Calculated properties

crystal; space group; system; method; mean outward shift of the defect site's first shell of neighbours [Å]; largest shift of a host atom [Å]
W2MoS5Te; P3m1; V_S[0] defect (site 3 of 5), 36-atom supercell; r²SCAN+D3(BJ); -0.041; 0.043
Y6ZnSe5; C2/m; Zn_Se[0] defect (site 3 of 3), 36-atom supercell; r²SCAN; -0.052; 0.092
AsS; C2/m; V_S[0] defect, 36-atom supercell; rVV10; -0.163; 0.169
Fe2RhPd; P4/mmm; V_Pd[0] defect, 32-atom supercell; r²SCAN; -0.030; 0.038